Calculated properties

compound & symmetry & case & theory & remark & result \\
\hline
layered hexagonal (held flat) AlN with Zn on 16.7% of the cation sites and Si on 16.7% of the cation sites & - & stress-free, one quasi-random Al32Zn8Si8N48 cell & LDA & not checked against measurements & a lattice parameter 3.264 angstrom; lattice parameter c 4.174 angstrom \\
quartz (SiO2) & #154 & C-C pair (CO–CSi), charge 0, atom: C with 2 O at 1.33 to 1.34 Å and 1 C at 1.36 Å, part of the defect & r²SCAN & - & C Bader charge q (ground state) 1.07 e \\